DFT results

compound & system & theory & remark & result \\
\hline
amorphous InGaZnO₄ cooled from the melt at 3 K/ps & O atom (of those within 4 Å) whose 1s level changes most at an O vacancy (charge +2) & r²SCAN with a full core hole & such values missed their lab check; a learned potential made the glass; some sites aren't minima in HSE06; some sites include a lasting rearrangement of the glass & onset of the O K-edge absorption (where the cross-section reaches 0.25 Mb, with 1 eV broadening, calibrated to ZnO's measured peak, mean over 38 sites) 531.78 eV; onset of the O K-edge absorption (where the cross-section reaches 0.25 Mb, with 1 eV broadening, calibrated to ZnO's measured peak, lowest of 38 sites) 530.17 eV; onset of the O K-edge absorption (where the cross-section reaches 0.25 Mb, with 1 eV broadening, calibrated to ZnO's measured peak, highest of 38 sites) 532.61 eV; scatter (1σ) of the onset of the O K-edge absorption (over 38 sites) 0.56 eV; onset of the O K-edge absorption (where the cross-section reaches 0.25 Mb, with 1 eV broadening, calibrated to ZnO's measured peak, mean over the 4 sites where it's bonded to 2 In and 2 Ga) 532.29 eV; onset of the O K-edge absorption (where the cross-section reaches 0.25 Mb, with 1 eV broadening, calibrated to ZnO's measured peak, mean over the 5 sites where it's bonded to 2 In, 1 Ga and 1 Zn) 531.96 eV \\
substitutional H on an O site in amorphous indium titanium oxide (In/Ti = 5/1) & mean across 3 sites, each next to 2 In and 1 Ti, Fermi level at the bottom of the conduction band, with respect to ½O₂ and ½H₂ & HSE & a learned potential made the glass; not checked against measurements; single trapped electrons weren't searched, and may be lower in hybrids & formation energy (charge +1) 3.00 eV \\
amorphous In-Ga oxide (In:Ga = 1:1) & In atom (bonded to 6 O; 3.99 Å from the defect) at an O vacancy (charge 0; the missing O was bonded to 2 In and 2 Ga; nearest metals Ga at 1.3 Å, In at 1.9 Å, In at 2.2 Å, Ga at 2.6 Å and Ga at 3.6 Å) & r²SCAN & not checked against measurements; a learned potential made the glass; with the core hole its sign may differ & initial-state In 1s binding-energy shift (relative to its element's mean in the defect-free film) 0.28 eV; initial-state In 1s binding-energy shift (relative to the same atom without the defect) -0.02 eV \\
CH₃CHCHN(CH₃)CH₃_ad → N(CH₃)₂_ad + CH₃CHCH_ad on NiSi(010) (Ni/Si-term., b < a < c) & - & r²SCAN+rVV10//rev-vdW-DF2 & the same calculation in rev-vdW-DF2 missed its lab check & activation barrier from the adsorbed reactant 0.78 eV; energy of the transition state relative to the gas-phase reactant -1.60 eV \\
yttrium interstitial in amorphous Ta₃N₅ & net charge +3, mean of the cells & PBEsol on r²SCAN geometries & not checked against measurements; a learned potential made the glass; a lower path may be missing & barrier to migrate 10 Å from its lowest site 4.27 eV \\
3C-silicon carbide & gallium substituting for carbon (Ga_C), charge state -1 & r²SCAN + T-matrix & not checked against measurements; the defect's scattering is probably a little low; a charged defect's resonance can depend on the cell's size & lowest resonant phonon-scattering frequency (sharp or broad, from the scattering phase shifts) 5.1 THz \\
reaction Ni(CH2CHCH2)(Cp)* → Ni(CH2CCH2)(Cp)* + H* on Si-terminated NiSi2(111) precovered with 5.2 I per nm² & A = 1.15 nm² & rev-vdW-DF2 & this method missed its lab check on clean surfaces' barriers; any barrier to entering the layer is left out & energy of the transition state relative to the gas-phase reactant 0.06 eV \\
amorphous oxide with a metal composition of In:Ga:Zn = 1:1:4 & O atom (bonded to 1 Ga and 3 Zn; 2.44 Å from the defect) at an O vacancy holding one H (charge +1; as H on metal; the missing O was bonded to 2 In and 2 Zn; nearest metals In at 1.9 Å, Zn at 2.0 Å, Zn at 2.2 Å, In at 3.0 Å and Ga at 3.0 Å) & r²SCAN & not checked against measurements; a learned potential made the glass; without the cell's charged background, about 0.2 eV higher per unit of positive charge; with the core hole its sign may differ & initial-state O 1s binding-energy shift (relative to its element's mean in the defect-free film) 0.82 eV; initial-state O 1s binding-energy shift (relative to the same atom without the defect) 0.89 eV \\
amorphous Ga-Zn oxide (Ga:Zn = 1:5) & O atom (neighbours Ga at 1.88 Å (which has 4 O), Zn at 1.91 Å (4 O), Zn at 2.04 Å (5 O), Zn at 2.12 Å (5 O)), defect-free, quenched sample 3, 1 eV broadening, energy scale calibrated to ZnO's measured peak & LAK with a full core hole on r²SCAN geometries & not checked against measurements; a learned potential made the glass & peak cross-section of the O K-edge absorption (the only peak) 1.12 Mb \\
reaction Al(N(CH3)2)2(Cp)* → Al(N(CH3)2)2* + (Cp)* on Al-terminated D023-ZrAl3(110) & - & harmonic transition-state theory on RPBE//rev-vdW-DF2 & - & log10 of the forward rate constant in s⁻¹ (200 °C) 8.5; log10 of the forward rate constant in s⁻¹ (300 °C) 9.3; log10 of the forward rate constant in s⁻¹ (400 °C) 9.8; log10 of the backward rate constant in s⁻¹ (300 °C, per site at unit coverages) 2.2; log10 of the reaction probability per collision from the gas (300 °C) -2.8 \\
amorphous phase of GeS₂ & reaction S-S + CH3OH → S-OCH3 + H-S of one molecule with one S-S bond, for the bond with the lowest-energy transition state found & rev-vdW-DF2 on r²SCAN+rVV10 geometries & barely checked against measurements; a learned potential made the glass; probably about 0.2 eV too low, to judge by coupled cluster on molecules; a higher saddle may lie on the way & activation barrier (from the molecule's lowest state beside the bond) 2.24 eV \\
Al(CH3)F2 adsorbed on Al-terminated NiAl(100) & - & rev-vdW-DF2 & this method missed its lab check on binding energies & harmonic free energy of adsorption at 10 Pa (200 °C) -1.21 eV; harmonic free energy of adsorption at 10 Pa (300 °C) -0.95 eV; harmonic free energy of adsorption at 10 Pa (400 °C) -0.69 eV \\
product-complex minimum on the gas-phase potential energy surface for the protolysis TiHCl₃ + H₂ → TiH₂Cl₂ + HCl & singlet state & r²SCAN-D4//ωB97X-D3(BJ) & not checked against measurements & enthalpy at 298 K relative to the separated reactants 175.8 kJ/mol \\
O vacancy plus H close to the interface between orthorhombic-phase HfO₂(100) and amorphous SiO₂ & 0.3 Å beyond interface 1, inside orthorhombic HfO₂ & r²SCAN & one site in one model; includes a wider rearrangement of the stack; not checked against measurements & binding energy (positive if bound) relative to a free H atom (charge +1 before and after) 3.63 eV; binding energy (positive if bound) relative to a free H atom (charge -1 before and after) 3.23 eV; binding energy (positive if bound) relative to a free H atom (Fermi level at the CBM of orthorhombic HfO2) 2.69 eV \\
amorphous oxide with a metal composition of In:Ga:Zn = 1:3:6 & Zn atom (bonded to 4 O; 3.80 Å from the defect) at an O vacancy holding one H (charge -1; as H on metal; the missing O was bonded to 1 In, 1 Ga and 2 Zn; nearest metals Zn at 1.5 Å, Ga at 1.7 Å, Zn at 2.0 Å, In at 2.6 Å and Ga at 3.5 Å) & r²SCAN & not checked against measurements; a learned potential made the glass; metals trap two of the electrons, and in HSE06 such forms are almost never as stable as charge +1; without the cell's charged background, about 0.2 eV higher per unit of positive charge; with the core hole its sign may differ & initial-state Zn 1s binding-energy shift (relative to its element's mean in the defect-free film) 0.17 eV; initial-state Zn 1s binding-energy shift (relative to the same atom without the defect) 0.07 eV \\
amorphous Ga-Zn oxide (Ga:Zn = 2:1) & O atom (bonded to 3 Ga; 3.03 Å from the defect) at an O vacancy with one H 3.5 Å away (charge -1; as H on metal; the missing O was bonded to 2 Ga and 1 Zn; the metals nearest to the vacant site are Ga at 1.3 Å, Ga at 1.8 Å, Zn at 2.1 Å, Ga at 3.2 Å and Ga at 3.5 Å) & r²SCAN & not checked against measurements; a learned potential made the glass; metals trap two of the electrons; without the cell's charged background, about 0.2 eV higher per unit of positive charge; with the core hole its sign may differ & initial-state O 1s binding-energy shift (relative to its element's mean in the defect-free film) -0.73 eV; initial-state O 1s binding-energy shift (relative to the same atom without the defect) -0.04 eV \\